Relaxed structures from a DFT study of an ordered monolayer of the silanetriol C11H26O3Si (O-H* + R-Si(OH)3 → O-Si(OH)2R* + H2O, R = undecyl) on 4H-SiC(0001), with one OH on each top Si atom

They can include metastable forms, forms that only their symmetry keeps from distorting, and reference structures, such as a clean host or a free molecule. Many lattices were held, and may come from another functional. Learned potentials proposed many of the starting structures, and made any amorphous part.

A slab (42 C, 58 H, 9 O and 22 Si atoms), relaxed in rev-vdW-DF2 with the first 15 atoms held:
131
Lattice="-5.3259 -6.1498 0 2.663 -4.6124 0 0 0 48" pbc="T T F"
H -2.663 -7.687 1
H 0 -6.149 1
H -2.663 -4.612 1
H 0 -3.075 1
H 0 0 1
C -2.663 -7.687 2.098
C 0 -6.15 2.098
C -2.663 -4.612 2.098
C 0 -3.075 2.098
C 0 0 2.098
Si -1.775 -9.225 2.729
Si -1.775 -6.15 2.729
Si 0.888 -4.612 2.729
Si -1.775 -3.075 2.729
Si 0.888 -1.538 2.729
C -1.776 -9.223 4.621
C -4.435 -7.685 4.628
C -1.778 -6.149 4.625
C 0.89 -4.615 4.625
C -1.772 -3.078 4.624
Si -2.66 -10.757 5.262
Si -2.659 -7.689 5.264
Si -0.002 -6.156 5.251
Si -2.668 -4.61 5.261
Si 0.006 -3.076 5.257
C -0.005 -6.158 7.135
C 0.008 -3.075 7.148
C -2.653 -7.691 7.158
C -5.319 -6.142 7.155
C -2.673 -4.61 7.153
Si -3.541 -9.214 7.812
Si -0.887 -7.683 7.823
Si -3.537 -6.164 7.8
Si -0.894 -4.621 7.758
Si -0.894 -1.531 7.758
C -0.905 -4.628 9.63
C -0.9 -1.528 9.636
C -3.549 -9.217 9.741
C -3.531 -6.18 9.693
C -0.881 -7.678 9.76
Si -0.044 -3.076 10.199
Si 0.016 -6.111 10.316
Si -2.665 -4.638 10.289
Si 0.014 -0.025 10.268
Si -2.643 -7.697 10.465
O -0.353 -3.127 11.842
O -5.078 -6.235 11.88
O 0.096 -5.778 11.944
O -2.626 -4.751 11.959
O -2.514 -7.723 12.126
H -0.523 -4.068 12.097
H -3.37 -5.278 12.363
H -0.344 -0.461 12.582
H 0.742 -2.834 12.882
H -2.696 -3.584 13.113
Si 0.211 -6.009 13.598
Si -2.628 -8.2 13.765
O -0.319 -7.542 13.817
O 1.113 -2.591 13.776
H -0.103 -1.762 14.041
O -0.888 -1.095 14.03
O -1.779 -9.59 14.114
H -0.583 -3.807 14.216
H -2.41 -10.333 14.255
H -1.835 -4.994 14.462
C -0.766 -4.814 14.601
H -2.991 -6.135 15.126
C -2.684 -7.167 15.327
H -1.667 -7.143 15.739
H 0.665 -1.664 16.038
C -0.434 -4.774 16.106
H 0.604 -4.422 16.248
C -3.633 -7.701 16.42
H -2.443 -4.107 16.524
H -1.248 -2.81 16.516
H -0.48 -5.783 16.552
H -3.317 -8.706 16.764
C -1.413 -3.856 16.843
H -3.868 -5.709 17.193
C -3.662 -6.721 17.597
H -2.658 -6.666 18.058
H -0.368 -0.999 18.188
C -1.335 -3.937 18.366
H -0.733 -7.985 18.661
C -4.703 -7.03 18.668
H 0.397 -6.63 18.744
H -1.466 -4.988 18.683
H -0.328 -3.636 18.712
C -2.4 -3.074 19.045
H -2.341 -9.58 19.235
H 0.852 -1.85 19.152
C -4.788 -5.935 19.732
H -3.798 -5.817 20.213
H 1.16 -4.798 20.319
C -2.405 -3.166 20.569
H -1.822 -7.248 20.827
C 2.145 -4.657 20.803
H -0.714 -5.874 20.904
H -2.534 -4.221 20.875
H -1.416 -2.856 20.959
C -0.835 -6.929 21.217
H -3.525 -8.736 21.334
H -0.29 -0.999 21.317
C 2.042 -3.542 21.842
H -2.296 -9.544 22.318
H 0.014 -3.984 22.438
C -0.845 -7.002 22.743
C 0.996 -3.818 22.92
H -2.927 -6.473 22.998
H -0.961 -8.055 23.061
H 0.142 -6.678 23.127
H -1.819 -5.101 23.084
C -1.94 -6.156 23.39
H 1.247 -4.768 23.432
H 0.596 -1.759 23.455
C 0.865 -2.708 23.961
H -3.477 -8.683 24.436
H -1.139 -3.233 24.549
C -1.955 -6.238 24.918
C -0.173 -3.017 25.039
H -2.084 -7.292 25.225
H -4.044 -5.658 25.154
H -0.967 -5.93 25.307
H -2.896 -4.313 25.333
C -3.052 -5.382 25.55
H 0.116 -3.947 25.563
H -0.668 -0.958 25.564
C -0.358 -1.894 26.058
H -3.084 -5.5 26.645
H 0.579 -1.686 26.599
H -1.129 -2.149 26.803

A slab (42 C, 58 H, 9 O and 22 Si atoms), relaxed in rev-vdW-DF2 with the first 15 atoms held:
131
Lattice="-5.3259 -6.1498 0 2.663 -4.6124 0 0 0 48" pbc="T T F"
H -2.663 -7.687 1
H 0 -6.149 1
H -2.663 -4.612 1
H 0 -3.075 1
H 0 0 1
C -2.663 -7.687 2.098
C 0 -6.15 2.098
C -2.663 -4.612 2.098
C 0 -3.075 2.098
C 0 0 2.098
Si -1.775 -9.225 2.729
Si -1.775 -6.15 2.729
Si 0.888 -4.612 2.729
Si -1.775 -3.075 2.729
Si 0.888 -1.538 2.729
C -1.775 -9.227 4.626
C -1.774 -6.148 4.626
C 0.884 -4.612 4.625
C -1.777 -3.074 4.623
C 0.888 -1.541 4.624
Si -2.66 -7.686 5.257
Si 0.002 -6.15 5.262
Si -2.662 -4.609 5.262
Si -0.006 -3.074 5.263
Si -0.003 -0.006 5.253
C -2.66 -7.682 7.146
C -0.007 -0.008 7.138
C 0.006 -6.153 7.156
C -2.661 -4.607 7.155
C -0.009 -3.075 7.159
Si -0.885 -7.678 7.806
Si -3.561 -6.143 7.772
Si -0.882 -4.629 7.802
Si 1.777 -3.079 7.762
Si -0.891 -1.534 7.816
C 1.779 -3.08 9.633
C -0.886 -7.679 9.718
C -3.566 -6.137 9.657
C -0.874 -4.643 9.705
C -0.884 -1.532 9.756
Si -2.652 -10.727 10.321
Si -2.692 -7.679 10.261
Si -2.658 -4.621 10.283
Si 0.016 -3.094 10.256
Si 0.013 -6.177 10.434
O -2.962 -7.595 11.866
O -2.553 -4.564 11.92
O 0.129 -3.227 11.92
O -2.72 -10.471 11.982
O 0.146 -6.291 12.101
H 1.047 -3.536 12.142
H -3.044 -5.161 12.545
H -2.261 -7.725 12.576
H -0.023 -2.221 13.023
H -1.244 -4.445 13.145
Si -5.138 -6.191 13.601
Si -0.253 -6.337 13.735
O -1.457 -7.544 13.819
O -0.107 -1.607 13.822
O -3.585 -5.738 13.995
O -0.933 -4.868 13.984
H -1.143 -8.399 14.2
H -2.892 -6.417 14.169
H -3.44 -8.716 14.489
H 0.817 -3.899 14.8
C 1.88 -3.619 14.804
C 0.474 -6.75 15.439
H -1.897 -3.203 15.472
H -1.284 -1.573 15.67
C -2.894 -9.854 16.245
H -1.86 -9.46 16.29
H -0.929 -5.368 16.348
H -1.509 -7.033 16.362
C -0.602 -6.414 16.494
H 2.507 -4.757 16.578
H -3.807 -8.017 16.936
H 0.509 -3.302 17.152
C 1.552 -2.935 17.234
C -0.118 -6.554 17.941
H 0.893 -6.112 18.039
H -0.017 -7.623 18.213
H -1.126 -4.776 18.601
C -3.311 -9.196 18.688
H -2.262 -8.847 18.774
H -2.098 -6.241 18.762
C -1.073 -5.842 18.899
H 2.023 -4.113 18.988
H -4.177 -7.335 19.371
H 0.079 -2.583 19.533
C 1.131 -2.257 19.655
C -0.697 -5.917 20.377
H 0.356 -5.598 20.509
H -0.748 -6.967 20.727
H -1.513 -3.988 20.896
C -3.794 -8.545 21.124
H -2.663 -5.32 21.055
H -2.732 -8.254 21.248
C -1.606 -5.038 21.237
H 1.469 -3.46 21.424
H -4.574 -6.634 21.774
H -0.402 -1.817 21.905
C 0.663 -1.551 22.059
C -1.32 -5.105 22.736
H -0.258 -4.847 22.921
H -1.449 -6.146 23.09
H -2.063 -3.13 23.208
H -3.28 -4.407 23.328
C -4.318 -7.859 23.541
C -2.218 -4.172 23.548
H -3.245 -7.629 23.696
H 0.877 -2.769 23.837
H -5.016 -5.908 24.168
H 1.751 -5.645 24.277
C 0.162 -0.819 24.452
C -1.989 -4.251 25.056
H -0.927 -4.027 25.28
H -2.159 -5.291 25.399
H -0.036 -6.877 25.523
H -1.281 -8.126 25.604
C -0.223 -7.916 25.853
C 0.469 -0.991 25.941
H -3.782 -6.94 26.115
H 0.308 -2.047 26.225
H -2.882 -9.782 26.582
H 1.212 -4.909 26.71
C 2.287 -4.695 26.834
C -2.679 -3.41 27.363
H -1.639 -3.166 27.638
H -2.886 -4.435 27.716
H -0.679 -7.337 27.915
H -0.128 -0.215 27.899

A slab (42 C, 58 H, 9 O and 22 Si atoms), relaxed in rev-vdW-DF2 with the first 15 atoms held:
131
Lattice="-5.3259 -6.1498 0 2.663 -4.6124 0 0 0 48" pbc="T T F"
H -2.663 -7.687 1
H 0 -6.149 1
H -2.663 -4.612 1
H 0 -3.075 1
H 0 0 1
C -2.663 -7.687 2.098
C 0 -6.15 2.098
C -2.663 -4.612 2.098
C 0 -3.075 2.098
C 0 0 2.098
Si -1.775 -9.225 2.729
Si -1.775 -6.15 2.729
Si 0.888 -4.612 2.729
Si -1.775 -3.075 2.729
Si 0.888 -1.538 2.729
C -1.774 -9.226 4.625
C -1.774 -6.149 4.626
C 0.885 -4.611 4.625
C -1.775 -3.074 4.625
C 0.889 -1.539 4.625
Si -2.659 -7.687 5.256
Si 0.002 -6.15 5.261
Si -2.661 -4.611 5.261
Si 2.66 -4.615 5.253
Si -0.002 -3.073 5.264
C -2.658 -7.686 7.145
C 2.655 -4.614 7.139
C 0.005 -6.15 7.155
C -2.66 -4.611 7.155
C -0.003 -3.071 7.161
Si -3.546 -9.224 7.778
Si -0.883 -7.681 7.799
Si -3.563 -6.152 7.769
Si -0.879 -4.621 7.799
Si -0.89 -1.529 7.809
C -3.544 -9.22 9.668
C -0.879 -7.681 9.709
C -3.57 -6.154 9.65
C -0.873 -4.625 9.705
C -0.887 -1.521 9.73
Si -2.665 -4.63 10.239
Si -2.661 -10.734 10.334
Si -2.667 -7.674 10.285
Si 0.006 -3.068 10.26
Si 0.012 -6.164 10.423
O -2.831 -7.505 11.913
O -2.692 -4.782 11.902
O 0.081 -3.075 11.945
O -2.727 -10.516 11.996
O 0.084 -6.246 12.045
H -2.839 -5.735 12.18
H 0.982 -3.347 12.238
H -2.125 -7.658 12.639
H -1.232 -4.592 13.048
H -3.218 -3.805 13.007
H -0.462 -2.155 13.005
Si -0.002 -0.028 13.641
O -0.982 -7.806 13.678
O -0.783 -1.529 13.759
Si -0.111 -6.345 13.851
O -0.984 -4.931 13.933
O -3.782 -6.348 14.16
H -3.395 -8.547 14.338
H -3.338 -5.585 14.584
H 0.68 -3.615 14.641
C 1.764 -3.421 14.704
C 0.14 -6.536 15.73
H -2.167 -2.954 15.928
H 0.938 -5.867 16.094
C -3.124 -9.641 16.19
H -1.968 -6.89 16.185
H -2.143 -9.145 16.316
H -1.455 -5.203 16.305
C -1.139 -6.24 16.525
H 2.349 -4.537 16.515
H -4.241 -7.909 16.844
H 0.166 -3.268 16.864
C 1.158 -2.835 17.098
C -0.976 -6.375 18.04
H -0.888 -7.443 18.32
H -0.023 -5.899 18.346
H -3.09 -6.156 18.486
H -2.165 -4.65 18.527
C 1.426 -2.997 18.595
C -2.123 -5.721 18.809
H 1.477 -4.076 18.843
H -2.908 -8.725 18.852
H -0.647 -2.719 19.149
H 0.327 -1.245 19.218
C 0.346 -2.329 19.449
C -1.989 -5.832 20.326
H -2.064 -6.894 20.63
H -0.974 -5.5 20.625
H -4.046 -5.31 20.771
H -2.924 -3.942 20.78
C 0.522 -2.513 20.958
C -3.026 -5.004 21.081
H 0.455 -3.589 21.211
H -3.784 -8.342 21.251
H -1.527 -2.03 21.475
H -0.418 -0.652 21.521
C -0.504 -1.727 21.777
C -2.902 -5.109 22.6
H -3.079 -6.156 22.915
H -1.859 -4.875 22.894
H -1.012 -7.749 23.015
H -2.235 -9.025 23.061
C -1.191 -8.79 23.348
C -0.352 -1.892 23.29
H -0.52 -2.951 23.567
H 0.694 -1.665 23.576
H 0.319 -5.828 23.812
H 1.542 -4.55 23.806
C 1.368 -5.606 24.093
C -1.053 -8.862 24.868
H -2.661 -4.057 25.147
H -1.743 -6.849 25.237
H -3.939 -5.279 25.213
H -3.01 -8.073 25.331
C -1.957 -7.871 25.602
C 1.524 -5.746 25.608
H -1.338 -2.182 25.902
H -0.085 -0.937 25.883
H 0.819 -3.751 26.138
H -0.452 -4.995 26.153
C 0.608 -4.804 26.39
C -1.798 -7.921 27.121
H -0.758 -7.699 27.416
H -2.05 -8.921 27.513
H 0.733 -4.921 27.478
H -2.452 -7.188 27.622

A slab (23 C, 30 H, 5 O and 13 Si atoms), relaxed in rev-vdW-DF2 with the first 9 atoms held:
71
Lattice="-2.663 -4.6124 0 2.663 -4.6124 0 0 0 48" pbc="T T F"
H 0 -6.149 1
H 0 -3.075 1
H 0 0 1
C 0 -6.15 2.098
C 0 -3.075 2.098
C 0 0 2.098
Si 0.888 -4.612 2.729
Si -1.775 -3.075 2.729
Si 0.888 -1.538 2.729
C 0.887 -7.687 4.625
C 0.889 -4.611 4.624
C 0.887 -1.538 4.625
Si 0 -6.147 5.257
Si -2.661 -4.612 5.261
Si -0.002 -3.076 5.261
C 0.001 -6.146 7.145
C -2.661 -4.612 7.154
C -0.002 -3.078 7.154
Si -0.885 -7.68 7.781
Si 1.772 -6.15 7.789
Si -0.887 -4.618 7.803
C -0.885 -7.673 9.665
C 1.773 -6.151 9.687
C -0.888 -4.623 9.724
Si 2.647 -4.602 10.281
Si 0.009 -3.07 10.291
Si 0.013 -6.163 10.35
O 2.561 -4.505 11.948
O 0.197 -3.05 11.934
O 0.097 -6.224 11.993
H 1.812 -3.917 12.239
H -0.359 -3.593 12.562
H -1.761 -4.575 13.168
Si -0.136 -6.046 13.628
O -0.944 -4.596 13.762
H 0.721 -2.725 14.135
O -0.974 -7.324 14.243
H -0.479 -0.852 14.199
C 1.365 -5.987 14.705
H -0.997 -2.425 14.87
H 0.591 -4.355 15.935
C 1.123 -5.312 16.073
H -2.205 -4.521 16.081
H 0.464 -5.945 16.697
C -0.219 -0.417 16.792
H 0.276 -1.373 17.056
H 1.766 -3.222 17.754
H -1.037 -3.322 17.877
C 2.3 -4.152 18.034
C -1.677 -3.787 18.654
H 1.662 -4.652 18.789
H -1.148 -4.712 18.961
H 0.356 -6.529 19.534
H 0.212 -2.023 19.676
C 0.879 -7.454 19.849
C -0.43 -2.476 20.456
H 0.237 -7.911 20.627
H 0.092 -3.4 20.773
H 1.608 -5.209 21.326
H -1.207 -5.302 21.495
C -0.537 -1.523 21.646
C -1.85 -5.774 22.263
H 1.478 -6.587 22.421
H -1.325 -6.701 22.564
H 0.182 -8.529 23.17
H 0.052 -4.011 23.351
C -1.962 -4.846 23.473
C -0.605 -4.502 24.087
H 0.054 -0.707 24.234
H -0.086 -5.412 24.433
H -0.707 -3.824 24.95

A slab (23 C, 30 H, 5 O and 13 Si atoms), relaxed in rev-vdW-DF2 with the first 9 atoms held:
71
Lattice="-2.663 -4.6124 0 2.663 -4.6124 0 0 0 48" pbc="T T F"
H 0 -6.149 1
H 0 -3.075 1
H 0 0 1
C 0 -6.15 2.098
C 0 -3.075 2.098
C 0 0 2.098
Si 0.888 -4.612 2.729
Si -1.775 -3.075 2.729
Si 0.888 -1.538 2.729
C 0.887 -7.686 4.625
C 0.888 -4.612 4.625
C 0.888 -1.538 4.624
Si 0 -6.148 5.262
Si -2.661 -4.613 5.257
Si -0.002 -3.074 5.26
C -2.66 -4.614 7.146
C 0 -6.147 7.156
C -0.002 -3.074 7.151
Si -0.891 -4.608 7.799
Si 1.776 -3.081 7.782
Si -0.884 -1.533 7.794
C -0.891 -4.605 9.711
C 1.777 -3.086 9.667
C -0.882 -1.529 9.7
Si 0.001 -6.16 10.271
Si 2.659 -4.606 10.344
Si 0.012 -3.066 10.31
O -0.016 -6.29 11.937
O 2.626 -4.583 11.991
O 0.23 -3.053 11.953
H -0.771 -6.891 12.186
H -0.362 -2.624 12.632
H -0.437 -5.086 13.132
Si -2.567 -4.756 13.631
O -0.956 -4.851 13.945
O -0.598 -1.614 14.025
H -0.633 -7.086 14.263
H 1.129 -6.181 14.302
C -0.66 -8.081 14.732
H 0.926 -3.677 14.851
H -1.538 -3.316 15.986
C 0.028 -7.985 16.114
H -0.385 -5.869 16.216
H -0.162 -8.902 16.704
C -0.443 -6.748 16.886
H 1.146 -2.24 17.14
H 1.447 -6.428 17.88
H 0.068 -4.316 18.022
C 0.37 -6.451 18.146
C -0.011 -5.116 18.786
H 0.257 -7.27 18.882
H -1.079 -5.14 19.084
H 1.913 -4.719 19.688
H 0.541 -2.605 19.827
C 0.847 -4.741 19.993
C 0.471 -3.391 20.604
H 0.77 -5.531 20.764
H -0.594 -3.413 20.911
H -0.264 -7.59 21.492
H -1.619 -5.476 21.653
C 1.336 -3.004 21.802
C 0.956 -1.658 22.418
H 1.268 -3.794 22.575
H -0.113 -1.676 22.71
H 0.206 -5.882 23.345
H -1.152 -3.741 23.509
C -0.861 -5.9 23.637
C -1.251 -4.554 24.247
H -0.954 -6.697 24.398
H -2.3 -4.563 24.586
H -0.619 -4.299 25.113

A slab (23 C, 30 H, 5 O and 13 Si atoms), relaxed in rev-vdW-DF2 with the first 9 atoms held:
71
Lattice="-2.663 -4.6124 0 2.663 -4.6124 0 0 0 48" pbc="T T F"
H 0 -6.149 1
H 0 -3.075 1
H 0 0 1
C 0 -6.15 2.098
C 0 -3.075 2.098
C 0 0 2.098
Si 0.888 -4.612 2.729
Si -1.775 -3.075 2.729
Si 0.888 -1.538 2.729
C 0.889 -4.612 4.624
C -1.775 -3.075 4.625
C 0.887 -1.538 4.625
Si 0 -6.149 5.257
Si -2.662 -4.612 5.261
Si 0 -3.076 5.261
C 0.001 -6.147 7.146
C 0.001 -3.077 7.154
C 0 0 7.156
Si -0.884 -7.679 7.789
Si 1.772 -6.153 7.79
Si -0.886 -4.617 7.797
C -0.877 -7.673 9.684
C -0.882 -4.618 9.707
C -0.889 -1.542 9.688
Si 0.015 -3.072 10.292
Si 0 0 10.279
Si 0.012 -6.145 10.355
O 2.582 -4.578 11.945
O 0.201 -3.13 11.945
O 0.071 -6.077 11.998
H 1.691 -4.214 12.198
H -0.589 -3.179 12.566
H -2.01 -3.917 13.468
H 0.649 -2.125 13.508
Si 0.143 -6.31 13.647
O -1.613 -3.093 13.842
O -1.399 -6.407 14.193
H 2.003 -4.876 14.266
C 1.014 -5.069 14.699
H 0.463 -4.116 14.713
C 1.276 -5.545 16.145
H -0.884 -1.916 16.125
H -2.302 -4.293 16.208
H 0.323 -5.685 16.689
C 2.175 -4.542 16.874
H 1.625 -3.592 17.029
H 0.594 -1.399 18.024
H -0.822 -3.803 18.063
C 0.08 -0.433 18.199
C -1.593 -4.057 18.818
H 1.926 -5.261 18.916
H 0.55 -7.717 19.046
H -0.379 -5.525 19.84
H 0.843 -3.31 19.903
C -0.903 -4.577 20.078
C 0.095 -3.584 20.673
H -1.664 -4.838 20.839
H -0.432 -2.642 20.925
H 1.345 -5.05 21.654
H -0.102 -7.459 21.758
C 0.812 -4.114 21.913
C -0.862 -7.73 22.516
H 0.063 -4.397 22.678
H -1.391 -6.788 22.76
H -2.296 -4.581 23.527
H -1.061 -2.362 23.639
C -0.162 -8.253 23.772
C 0.822 -7.248 24.368
H 1.737 -3.91 24.526
H 0.308 -6.317 24.66
H -1.338 -3.036 25.263

A slab (50 C, 62 H, 11 O and 30 Si atoms), relaxed in rev-vdW-DF2 with the first 21 atoms held:
153
Lattice="-7.9889 -7.6873 0 2.663 -4.6124 0 0 0 48" pbc="T T F"
H -5.326 -9.224 1
H -2.663 -7.687 1
H -5.326 -6.15 1
H 0 -6.149 1
H -2.663 -4.612 1
H 0 -3.075 1
H 0 0 1
C -5.326 -9.225 2.098
C -2.663 -7.687 2.098
C -5.326 -6.15 2.098
C 0 -6.15 2.098
C -2.663 -4.612 2.098
C 0 -3.075 2.098
C 0 0 2.098
Si -4.438 -10.762 2.729
Si -4.438 -7.687 2.729
Si -1.775 -6.15 2.729
Si -4.438 -4.612 2.729
Si 0.888 -4.612 2.729
Si -1.775 -3.075 2.729
Si 0.888 -1.538 2.729
C -4.439 -10.762 4.624
C -7.1 -9.224 4.624
C -4.438 -7.687 4.626
C -1.776 -6.15 4.626
C -4.44 -4.613 4.624
C 0.888 -4.613 4.625
C -1.774 -3.073 4.622
Si -5.326 -9.224 5.259
Si -7.988 -7.686 5.26
Si -2.661 -7.689 5.262
Si -5.328 -6.15 5.26
Si -0.001 -6.152 5.258
Si -2.665 -4.607 5.255
Si 0.002 -3.074 5.257
C -5.327 -9.225 7.149
C -2.665 -4.603 7.142
C 0.003 -3.075 7.147
C -7.987 -7.686 7.152
C -2.662 -7.689 7.157
C -5.33 -6.15 7.152
C -0.001 -6.151 7.151
Si -6.21 -10.761 7.795
Si -3.559 -9.226 7.796
Si -6.212 -7.694 7.798
Si -0.887 -7.684 7.805
Si -3.548 -6.141 7.774
Si -0.892 -4.611 7.778
Si -0.886 -1.537 7.784
C -6.211 -10.764 9.697
C -3.563 -9.226 9.702
C -6.207 -7.696 9.704
C -0.888 -7.681 9.736
C -3.544 -6.132 9.653
C -0.897 -4.609 9.664
C -0.888 -1.536 9.683
Si -7.977 -7.693 10.309
Si -2.684 -7.672 10.282
Si -5.31 -6.149 10.274
Si 0.002 -6.122 10.304
Si -2.657 -4.615 10.333
Si -0.007 -3.073 10.276
Si -5.334 -9.24 10.369
O -2.801 -7.561 11.945
O -5.066 -6.207 11.901
O -0.064 -3.152 11.948
O -5.33 -9.319 12.012
O -7.899 -7.754 11.974
O 0.044 -5.831 11.951
O -2.62 -4.614 11.976
H -3.639 -7.071 12.209
H -0.038 -4.124 12.182
H 1.97 -5.122 12.361
H -5.769 -6.063 12.601
H 0.167 -6.515 12.69
H -2.143 -8.231 13.125
H -1.089 -2.861 13.377
Si -2.76 -4.331 13.596
Si -5.219 -9.426 13.655
O -1.974 -2.859 13.831
O -1.685 -8.681 13.917
H 1.281 -3.66 13.946
O -3.775 -10.209 13.987
H -2.975 -9.622 14.174
H -2.107 -6.579 14.234
O -5.021 -7.951 14.341
H -5.706 -7.246 14.275
C 1.49 -2.761 14.549
H 0.537 -2.208 14.631
C -2.137 -5.619 14.759
H -1.09 -5.404 15.036
H -4.073 -5.845 15.736
H 1.162 -5.18 15.67
H -4.945 -11.165 15.903
C -6.015 -10.892 15.948
H -2.625 -7.905 16.026
C -3.009 -5.795 16.024
C 1.198 -4.415 16.473
H -6.081 -10.049 16.661
H -2.916 -4.918 16.692
H 0.145 -4.136 16.675
C -2.664 -7.088 16.765
H -1.645 -7.018 17.192
H -1.536 -2.432 17.196
H -4.677 -7.509 17.416
H 0.223 -0.65 17.524
H -3.303 -9.594 17.67
C 1.812 -5.065 17.715
C -3.66 -7.472 17.856
C -1.551 -1.762 18.08
H 0.043 -6.171 18.28
C -3.323 -8.83 18.472
H -3.693 -6.696 18.646
H -1.546 -4.482 18.647
H 1.776 -4.365 18.572
H -2.292 -8.799 18.878
H 0.127 -2.671 19.11
H -5.31 -9.338 19.169
C -0.955 -2.499 19.278
H -6.559 -6.789 19.405
C -1.649 -3.837 19.542
C -4.279 -9.276 19.574
H -2.737 -3.666 19.662
H -1.675 -6.573 20.109
C -3.895 -10.621 20.19
H -1.026 -1.861 20.181
H -4.313 -8.505 20.367
H -5.513 -5.957 20.556
H -0.033 -4.75 20.655
C -1.123 -4.585 20.766
H -5.848 -11.128 20.969
C -1.818 -5.928 20.998
H -2.911 -5.765 21.079
H -7.022 -8.55 21.212
C -4.806 -11.048 21.339
H -1.897 -8.666 21.583
H -1.244 -3.95 21.665
C -7.061 -7.759 21.985
H -4.821 -10.252 22.108
H -0.235 -6.833 22.156
C -1.325 -6.668 22.242
H -6.028 -7.671 22.378
C -2.031 -8.007 22.457
H -3.117 -7.867 22.598
H 1.624 -5.19 22.72
H 0.381 -2.653 22.988
H -1.467 -6.023 23.13
C -0.007 -0.51 23.113
H -1.642 -8.538 23.34
C 0.392 -1.845 23.738
H -5.358 -12.024 23.891
H -6.577 -9.485 24.155
H -0.292 -2.134 24.553

A slab (50 C, 62 H, 11 O and 30 Si atoms), relaxed in rev-vdW-DF2 with the first 21 atoms held:
153
Lattice="-7.9889 -7.6873 0 2.663 -4.6124 0 0 0 48" pbc="T T F"
H -5.326 -9.224 1
H -2.663 -7.687 1
H -5.326 -6.15 1
H 0 -6.149 1
H -2.663 -4.612 1
H 0 -3.075 1
H 0 0 1
C -5.326 -9.225 2.098
C -2.663 -7.687 2.098
C -5.326 -6.15 2.098
C 0 -6.15 2.098
C -2.663 -4.612 2.098
C 0 -3.075 2.098
C 0 0 2.098
Si -4.438 -10.762 2.729
Si -4.438 -7.687 2.729
Si -1.775 -6.15 2.729
Si -4.438 -4.612 2.729
Si 0.888 -4.612 2.729
Si -1.775 -3.075 2.729
Si 0.888 -1.538 2.729
C -4.438 -10.761 4.626
C -7.1 -9.223 4.625
C -4.44 -7.688 4.627
C -1.776 -6.151 4.623
C -4.439 -4.612 4.624
C 0.888 -4.613 4.623
C -1.773 -3.076 4.623
Si -5.327 -9.226 5.265
Si -2.664 -7.687 5.26
Si 0.001 -6.152 5.256
Si -5.327 -6.149 5.262
Si -2.663 -4.613 5.256
Si 2.663 -4.611 5.259
Si 0.003 -3.074 5.258
C 0.001 -6.154 7.145
C -2.663 -4.613 7.145
C 2.662 -4.61 7.149
C 0.005 -3.075 7.147
C -5.327 -9.227 7.162
C -2.663 -7.685 7.151
C -5.327 -6.148 7.155
Si -3.549 -9.219 7.797
Si -6.218 -7.687 7.793
Si -0.888 -7.691 7.789
Si -3.55 -6.147 7.792
Si -0.885 -4.613 7.776
Si 1.775 -3.081 7.807
Si -0.885 -1.536 7.784
C -3.545 -9.212 9.7
C -6.22 -7.685 9.688
C -0.885 -7.69 9.692
C -3.547 -6.142 9.696
C -0.88 -4.61 9.663
C 1.774 -3.085 9.724
C -0.884 -1.535 9.675
Si -5.329 -9.223 10.309
Si -2.655 -7.672 10.321
Si -5.325 -6.152 10.286
Si 0.006 -6.143 10.274
Si -2.64 -4.608 10.305
Si -0.009 -3.068 10.302
Si 0.003 -0.014 10.349
O 0.089 -6.153 11.939
O -2.384 -4.635 11.943
O -5.356 -9.328 11.951
O -7.934 -7.759 11.985
O -2.634 -7.608 11.969
O -5.24 -6.211 11.953
O -0.097 -3.006 11.972
H -0.957 -2.625 12.276
H -0.614 -5.612 12.363
H -4.96 -8.615 12.503
H -6.073 -6.339 12.501
H -3.085 -4.495 12.628
H -4.663 -5.287 13.153
H 0.586 -3.747 13.329
Si -5.365 -12.226 13.628
Si -2.571 -7.802 13.593
O -4.373 -4.588 13.817
O -4.236 -11.021 13.958
H -4.486 -10.077 14.064
H -6.56 -9.467 14.113
O -4.141 -8.15 14.09
O 1.081 -4.224 14.051
H -0.97 -6.016 14.325
H -4.719 -7.434 14.425
C -1.897 -6.482 14.701
H -2.651 -5.68 14.749
C 0.605 -1.316 14.674
H -0.156 -2.106 14.782
H -2.489 -3.474 15.473
H -5.156 -9.86 15.945
H -6.356 -7.588 15.984
C -6.873 -8.562 16.065
C -1.628 -7.07 16.114
H 0.449 -6.514 16.233
H -2.258 -7.961 16.308
C -2.821 -2.826 16.307
C -5.901 -9.562 16.701
H 0.26 -0.686 16.741
H -1.918 -6.33 16.88
H -0.628 -4.325 16.994
H 1.562 -2.806 16.978
H -3.352 -10.166 17.537
H -4.685 -8.026 17.61
C -2.537 -3.527 17.633
H -3.088 -4.489 17.664
C -5.135 -8.998 17.899
C -1.047 -3.773 17.859
H -0.522 -2.798 17.87
C -4.027 -9.933 18.386
H 1.167 -5.324 18.487
H -2.94 -2.922 18.469
H -4.467 -10.903 18.69
H -5.828 -8.771 18.731
H -1.261 -5.499 19.149
C -0.731 -4.526 19.15
H -2.706 -8.429 19.209
H -4.14 -6.031 19.27
H 1.292 -3.786 19.346
C 0.766 -4.761 19.353
C -3.205 -9.361 19.541
H -1.135 -3.963 20.014
H 0.318 -1.725 19.973
C -4.822 -5.721 20.086
H -3.885 -9.061 20.362
H -5.328 -6.649 20.42
C 1.103 -5.504 20.644
H 0.571 -6.476 20.658
H -7.517 -7.848 20.78
C -0.062 -1.13 20.826
H -3.462 -4.246 20.893
H -2.338 -6.517 21.05
C -4.005 -5.146 21.243
H -5.787 -10.343 21.447
H 0.714 -4.934 21.51
C -3.01 -6.138 21.845
H -4.694 -4.794 22.036
C 0.298 -1.838 22.133
H -3.559 -7.024 22.222
H -0.234 -2.807 22.178
C -6.188 -9.754 22.289
H -5.643 -8.794 22.309
H -1.601 -4.679 22.586
H -0.517 -6.965 22.84
C -2.168 -5.545 22.976
H -0.082 -1.244 22.985
H -5.95 -10.294 23.219
C -1.204 -6.555 23.597
H -2.839 -5.14 23.756
H -1.752 -7.405 24.038
H -0.593 -6.1 24.393
